Simulation summary

At the r2SCAN-D4//ωB97X-D3(BJ) level, the gas-phase dissociative electron attachment e⁻ + TaCl4(hfac) → TaCl3(hfac)⁻ + Cl (hfac: hexafluoroacetylacetonato) (remark: not checked against measurements) shows a 0 K thermochemical threshold energy of 0.36 eV.
At the CCSD(T)//ωB97X-D3(BJ) level, the gas-phase ligand exchange RuCl4 + AlI3 → RuCl3I + AlClI2 (remark: not checked against measurements; a ground state's spin is unsure) shows a molar reaction enthalpy ΔrH at T = 298 K of -57.1 kJ mol⁻¹.
According to RPBE on r2SCAN geometries, the recoil ejection of F from the surface of initially bare MgO(100), then modified (O replaced by 2 F: 2.8 per nm²) (kick along the outward normal to the F atom, which has 4 F-Mg bonds to the surface and lies 2.01 Å below the highest atom, 1.41 nm² cell at 0 K) (remark: not checked against measurements) has a vertical dissociation energy for removing a neutral fluorine atom at fixed geometry of 6.98 eV.
According to rev-vdW-DF2 on r2SCAN+rVV10 geometries, one F atom on free-standing graphene with a 55-77 Stone-Wales defect (remark: r2SCAN+rVV10 missed the one such barrier measured; bonds of the sheet break open; the atom probably desorbs more easily than it passes; partly strain, at r2SCAN+rVV10's lattice constant) has a through-sheet diffusion barrier measured from the landing position of 5.66 eV.
At the HSE06 hybrid DFT level, a Ga substitutional next to a Ni interstitial in diamond cubic silicon (Fd-3m) (charge 0, spin 1/2, about Cs symmetry, nucleus: Ni with 5 Si at 2.31 to 2.36 Å and 1 Ga at 2.37 Å, part of the defect and with the most spin) shows a spin density integrated over the atom's Voronoi cell of 0.465 electrons, a s-orbital spin population in the atom's PAW sphere of 0.001 electrons, a p-projected spin magnetization within the atom's PAW sphere of -0.002 electrons and a d-orbital spin population in the atom's PAW sphere of 0.493 electrons.
At the harmonic transition-state theory on r2SCAN+rVV10//rev-vdW-DF2 level, the reaction chd* → cyclo[CH2CHCHCHCHCH]* + H* on Mo(110) precovered with 2.3 (EtCp) per nm² (1.75 nm² cell, chd: 1,3-cyclohexadiene) (remark: the same calculation in rev-vdW-DF2 missed its lab check on clean surfaces' barriers; any barrier to entering the layer is left out; may be too fast, as any rise to the separated fragments isn't counted) shows a log10 of the reactive sticking coefficient at 300 °C, neglecting site blocking by the layer of 0.0.
At the r2SCAN meta-GGA level, an O atom (bonded to 4 In; 3.83 Å from the defect) at interstitial H (charge +1; as a hydroxyl; nearest metals In at 2.5 Å, In at 2.7 Å, In at 2.9 Å, In at 3.0 Å and In at 3.1 Å) in a-InGaO (In:Ga = 3:1) (remark: not checked against measurements; a learned potential made the glass; without the cell's charged background, about 0.2 eV higher per unit of positive charge; with the core hole its sign may differ) shows an O 1s binding energy shift in the initial-state approximation, relative to the O mean in the pristine film of 0.21 eV and an initial-state O 1s core-level shift (CLS) from the same atom's binding energy in the pristine structure of 0.12 eV.
At the HSE06 at r2SCAN's lattice level, P on Si's site in ZrSiO4 (I41/amd) (charge -1, Cs symmetry) shows an interatomic distance d_P–O from the defect P, averaged over 3 adjacent O atoms of 1.577 angstrom.
At the HSE06 ΔSCF level, an O atom (bonded to 1 Si at 1.60 Å and 2 Hf at 2.09 to 2.23 Å; 0.1 Å into the amorphous HfO2 from the SiO2/HfO2 interface nearest the channel's lower face) in a stack of HfO2/SiO2 on (001) Si0.5Ge0.5 coherently strained to silicon (remark: atoms' shifts narrowly missed their lab check; one small model of the interface; the alloy is an ordered stand-in; includes this model's interface dipole) shows a shift in oxygen 1s binding energy from the average for atoms inside the amorphous SiO2 layer atop the channel of -0.52 eV.
According to HSE06 hybrid DFT, P on Se's site in MgZn3Se4 (P-43m) (an ordered alloy, with the pure elements as reservoirs) (remark: not checked against measurements) has a defect formation enthalpy with the Fermi energy at midgap of 2.01 eV, a thermodynamically stable charge state at EF = E_VBM + Eg/2 of -1 e, a formation energy in the +1 charge state with the Fermi level at the valence band maximum of 2.18 eV, a formation energy in the 0 charge state with the Fermi level at the valence band maximum of 2.59 eV and a formation energy in the -1 charge state with the Fermi level at the valence band maximum of 3.33 eV.
At the binary-encounter-Bethe (BEB) theory on Hartree-Fock orbitals with an ωB97M-V threshold level, gaseous Si(OH)2(OMe) (name: dihydroxo(methoxo)silicon) (remark: this method missed its lab check) shows a peak electron-impact total ionization cross section (TICS) of 10.2 Å².
At the HSE06 on r2SCAN geometries level, an O atom (bonded to 1 Ga and 2 Zn; 2.69 Å from the defect) at an O vacancy (charge 0; the missing O was bonded to 2 Ga and 1 Zn; nearest metals Ga at 1.3 Å, Ga at 1.5 Å, Zn at 2.6 Å, Zn at 3.1 Å and Zn at 3.1 Å) in a-GaZnO (Ga:Zn = 1:5) (remark: such values missed their lab check; a learned potential made the glass) shows a ¹⁷O NMR quadrupolar coupling parameter C_Q of 5.04 MHz.
According to DD-r2SCAN, a substitutional Be impurity at the Ga site next to a substitutional Fe impurity at the Ga site in wurtzite gallium(III) nitride (P63mc) (most stable configuration of each charge state) (remark: its two charges lie on unlike sites or axes; not checked against measurements) has a (0/-) charge transition level above the VBM of 0.86 eV, a d(ET − EV)/dp, 0/-1 level of -14 meV/GPa and a rate of change with pressure of EC − ET for the (0/-1) level of 52 meV/GPa.
At the r2SCAN+rVV10 level, the band of the Ge-H stretch of GeH bonded to three Ge (2 modes per cell) at the reacting site after the step B2H6(g) → BH3* + BH3(g) (at two bonded surface atoms (bare Ge and bare Ge)) on otherwise H-covered Ge(110) (1.4 nm² cell) (remark: the product may have lower forms) shows an average length of the stretching bonds of 1.542 angstrom and a Cartesian spring constant between the bonded atoms along the internuclear axis of 14.9 eV/Å².
At the harmonic transition-state theory on r2SCAN+rVV10//rev-vdW-DF2 level, the reaction SiH3CH3* → CH3* + SiH3* on Si/Ti-terminated C54-TiSi2(131) (axes a < b < c) (remark: the same calculation in rev-vdW-DF2 missed its lab check on barriers; a lower path, on which other bonds change too, may exist) shows a log10(kf/s⁻¹) at 200 °C of 0.0, a log10(kf/s⁻¹) at 300 °C of 2.1, a log10(kf/s⁻¹) at 400 °C of 3.5, a log10 of the site-normalized backward rate constant in s⁻¹ at unit coverages, 300 °C of -1.8 and a log10 of the reactive sticking probability at 300 °C of -3.7.
At the ωB97M-V/SMD//B3LYP-D4 level, the first transition state in the aqueous cleavage of the Si-B bond of SiH2(OH)-BH3⁻ (a cluster model of boron-doped silicon) by OH⁻ with N(CH3)4⁺ (3 further explicit waters, etchant at 1 mol/L, its parts already together, direct path with no adduct; at this point: H transfer) shows a WBI(Si–B_leaving) of 0.86, a partial charge on the central Si from IAO population analysis of 1.01 e and a charge of the departing B atom in the intrinsic atomic orbital basis of -0.64 e.